Computed values

mBEEF run on TaSe2 [P-6m2] finished: near-Fermi-level density of states (DOS, window half-width ≈ 0.4 eV) = 0.644 states/eV per atom
hybrid DFT (HSE06) run on AlBaCuZn [R3m, rhombohedral], neutral Zn-on-Cu antisite defect, calculated in a cell of 32 atoms finished: near-Fermi-level density of states (DOS, window half-width ≈ 0.4 eV) = 0.453 states/eV per atom
HISS run on kingstonite (Rh₃S₄) [C2/m, monoclinic], neutral S-site vacancy (site 1 of 4), calculated in a cell of 42 atoms finished: near-Fermi-level density of states (DOS, window half-width ≈ 0.4 eV) = 0.171 states/eV per atom
DFT (r2SCAN) run on Ge₅SiSn₂ [Pm, monoclinic], neutral Ge-site vacancy (site 5 of 5), calculated in a cell of 32 atoms finished: near-Fermi-level density of states (DOS, window half-width ≈ 0.4 eV) = 0.190 states/eV per atom
DFT (LDA) run on CrMnV₄ [P4/mmm, tetragonal], neutral Cr-on-vanadium antisite defect (next to 4 Cr, 1 Mn and 9 V), calculated in a cell of 24 atoms finished: near-Fermi-level density of states (DOS, window half-width ≈ 0.4 eV) = 0.844 states/eV per atom
vdW-DF run on CMn₂ScSi₂Y [Cm, monoclinic], Cu-on-Mn substitution (site 1 of 2), on 1 of 8 sublattice sites finished: near-Fermi-level density of states (DOS, window half-width ≈ 0.4 eV) = 0.626 states/eV per atom, electron spin polarization in an energy window around EF = -3.63 %, net spin magnetisation per cell = 6.532 μB, largest local magnetic moment (spin contribution) = 1.415 μB
hybrid DFT (HSE06) run on Y2Zn4GaAl3 [P-4m2] finished: near-Fermi-level density of states (DOS, window half-width ≈ 0.4 eV) = 0.233 states/eV per atom
DFT (r2SCAN) run on AlAu₅Mn [P4/mmm, tetragonal], Co-on-Mn substitution, on 1 of 4 sublattice sites (remark: doubtful: the run may have ended in a false, metastable or unconverged electronic or spin state) finished: near-Fermi-level density of states (DOS, window half-width ≈ 0.4 eV) = 0.325 states/eV per atom, electron spin polarization in an energy window around EF = 7.57 %, net spin magnetisation per cell = 2.385 μB
DFT (r2SCAN) run on In₂Zn [Fm-3m, cubic], Ge-on-In substitution, on 1 of 16 sublattice sites (remark: doubtful) finished: near-Fermi-level density of states (DOS, window half-width ≈ 0.4 eV) = 0.303 states/eV per atom
hybrid DFT (HSE06) run on Ta2V6Pd [Immm] finished: near-Fermi-level density of states (DOS, window half-width ≈ 0.4 eV) = 0.694 states/eV per atom, formation energy referenced to the I4/mmm phases of Ta₈Pd and V₈Pd = 12.56 meV per atom
DFT (PBEsol) run on Co₄NiSc₅ [P4/mmm, tetragonal], Zn-on-Co substitution (site 1 of 2), on 1 of 16 sublattice sites finished: near-Fermi-level density of states (DOS, window half-width ≈ 0.4 eV) = 0.594 states/eV per atom, electron spin polarization in an energy window around EF = 9.12 %, net spin magnetisation per cell = 4.399 μB, largest local magnetic moment (spin contribution) = 0.531 μB
DFT (r2SCAN) run on BiLa₆Sb₃Te₂ [P-1, triclinic] finished: near-Fermi-level density of states (DOS, window half-width ≈ 0.4 eV) = 0.379 states/eV per atom